Simulation summary

RbHf2PCl6 in P4/mmm, No. 123 by LDA => calculated band gap 0.00 eV